DFT results

Fe2O3 (space group P-1), transition: Curie by HSE06 fit to orders → MFA Curie temperature from a fit to magnetic orderings calculated with HSE06 1092 K, Weiss temperature θ from exchange constants fitted to HSE06 spin-configuration energies -1074 K, magnon bandwidth W from a fit to HSE06 energies of magnetic configurations 150 meV, HSE06 spin wave stiffness coefficient from exchange constants fitted to spin configurations 824 meV Å² [experimental value: Fe2O3 (α, R-3c): Curie-Weiss temperature -2940 K (from susceptibility well above the Néel temperature)]